linear response in r2SCAN run on Ga3MgY (Cmcm, #63) finished: λ_e-ph = 0.51